[r²SCAN] Ti at the Σ3 (111)[11̄0] STGB of W (bcc), taking the place of tungsten atoms, 1.44 solute atoms per square nanometre (remark: the solute's site lies off the boundary plane): nearest-neighbor Ti-W distance (shortest) = 2.90 Å, Bader charge on the titanium solute = 1.37 e, solute-induced expansion normal to the boundary (relative to the clean boundary) = 0.02 Å